B8 MgTe (shear strain of +4.5% between the [11̄00] and [112̄0] directions) was studied in r2SCAN+D3(BJ)-ATM, where its lowest zone-centre optic mode frequency (negative when imaginary) equals 94.37 1/cm, its mean high-frequency relative permittivity equals 7.602 and its directionally averaged long-wavelength refractive index equals 2.757.

Within PBEsol+D3, BaSnF₆ [Fm3̄m] is found to have a lowest zone-centre optic mode frequency (negative when imaginary) of -32.37 1/cm.

Within HSE, L12 Fe₃Ga [Pm3̄m] (shear strain of +4.5% between the [001] and [110] directions) is found to have a lowest zone-centre optic mode frequency (negative when imaginary) of 187.2 1/cm.

CaZn₄Se₄Te [Imm2] (shear strain of +3% between the [100] and [010] directions) was studied in GGA-PBEsol, where its lowest zone-centre optic mode frequency (negative when imaginary) equals 21.85 1/cm.